Computed values

cubic C (#227), under +3.38% shear between [001] and [110] by N12 => energy relative to the unstrained cell 10.92 meV/atom, shear stress 18.80 GPa